[r2SCAN meta-GGA] HfO2 (hafnium oxide) (C2/m): density = 8.94 g/cm³, energy above competing phases = 81 meV/atom, cohesive energy = 7.74 eV/atom [experiment: HfO2 (phase not stated): density = 10.108 g/cm³ (X-ray diffraction), cohesive energy = 7.815 eV per atom (heats of formation)]
[r2SCAN meta-GGA] CoMg (Fd-3m): density = 4.54 g/cm³, energy above competing phases = 42 meV/atom, cohesive energy = 3.18 eV/atom, states at Fermi level = 0.75 per eV per atom